Computed values

When holes in LaTeCl (space group P4/nmm) is calculated with r²SCAN + spin-orbit coupling (remark: The undoped crystal's own electrons and holes change the coefficient by 10 μV/K or more up to 10¹⁹ per cm³ at 900 K, and the second set's often at heavier doping and lower temperature too. Those values hang on the gap, and on giving electrons and holes the same relaxation time. r2SCAN usually makes a gap too narrow. HSE06 gives these bands a gap of 0.89 eV), the maximum S²σ/τ at 300 K is 6.0 ×10¹⁰ W/(m K² s), the maximum S²σ/τ at 600 K is 16 ×10¹⁰ W/(m K² s) and the maximum S²σ/τ at 900 K is 26 ×10¹⁰ W/(m K² s).
When electrons in half-Heusler ThRhSb is calculated with r²SCAN + spin-orbit coupling (remark: The undoped crystal's own electrons and holes change the coefficient by 10 μV/K or more up to 10¹⁹ per cm³ at 900 K, and the second set's often at heavier doping and lower temperature too. Those values hang on the gap, and on giving electrons and holes the same relaxation time. HSE06 gives these bands a gap of 1.15 eV), the maximum S²σ/τ at 300 K is 19 ×10¹⁰ W/(m K² s), the maximum S²σ/τ at 600 K is 49 ×10¹⁰ W/(m K² s) and the maximum S²σ/τ at 900 K is 79 ×10¹⁰ W/(m K² s).
We ran HSE06 + spin-orbit coupling on holes in ZnAlAsSe (space group R3m) and found that its maximum S²σ/τ at 300 K is 6.7 ×10¹⁰ W/(m K² s), its maximum S²σ/τ at 600 K is 25 ×10¹⁰ W/(m K² s) and its maximum S²σ/τ at 900 K is 51 ×10¹⁰ W/(m K² s).
We ran r²SCAN + spin-orbit coupling on holes in Bi₃NbO₇ (space group C222₁) and found that its maximum S²σ/τ at 300 K is 15 ×10¹⁰ W/(m K² s), its maximum S²σ/τ at 600 K is 19 ×10¹⁰ W/(m K² s) and its maximum S²σ/τ at 900 K is 19 ×10¹⁰ W/(m K² s).
We ran r²SCAN + spin-orbit coupling on holes in Hg₂GeSe₄ (space group I4̄) (remark: The undoped crystal's own electrons and holes change the coefficient by 10 μV/K or more up to 10¹⁹ per cm³ at 900 K, and the second set's often at heavier doping and lower temperature too. Those values hang on the gap, and on giving electrons and holes the same relaxation time. r2SCAN usually makes a gap too narrow. HSE06 gives these bands a gap of 1.14 eV) and found that its maximum S²σ/τ at 300 K is 11 ×10¹⁰ W/(m K² s), its maximum S²σ/τ at 600 K is 35 ×10¹⁰ W/(m K² s) and its maximum S²σ/τ at 900 K is 58 ×10¹⁰ W/(m K² s).
When holes in cubic BAs is calculated with r²SCAN + spin-orbit coupling, the maximum S²σ/τ at 300 K for abs(S) ≥ 100 μV/K is 7.4 ×10¹⁰ W/(m K² s) and the maximum S²σ/τ at 600 K for abs(S) ≥ 100 μV/K is 30 ×10¹⁰ W/(m K² s).
When holes in 1T-TiSe₂ is calculated with r²SCAN + spin-orbit coupling (remark: The undoped crystal's own electrons and holes change the coefficient by 10 μV/K or more up to 10²⁰ per cm³ at 300 K, up to 10²¹ at 600 K and up to 10²¹ at 900 K, and the second set's often at heavier doping and lower temperature too. Those values, of which some even have their sign reversed, hang on the overlap, and on giving electrons and holes the same relaxation time. r2SCAN can close a real gap. HSE06 gives these bands no gap), the maximum S²σ/τ at 300 K is 3.1 ×10¹⁰ W/(m K² s), the maximum S²σ/τ at 600 K is 7.6 ×10¹⁰ W/(m K² s) and the maximum S²σ/τ at 900 K is 9.5 ×10¹⁰ W/(m K² s).
We ran HSE06 + spin-orbit coupling on holes in PO2F (space group P212121) and found that its maximum S²σ/τ at 300 K is 18 ×10¹⁰ W/(m K² s), its maximum S²σ/τ at 600 K is 23 ×10¹⁰ W/(m K² s) and its maximum S²σ/τ at 900 K is 23 ×10¹⁰ W/(m K² s).